Computed values

W2CrMn (space group Fm-3m) (on the lattice of Nb2CrMn) was studied in SevenNet-l3i5 (machine-learned potential), where its longitudinal speed of sound in a polycrystal equals 3.754 km/s, its transverse speed of sound in a polycrystal equals 1.868 km/s and its elastic Debye temperature equals 254.5 K.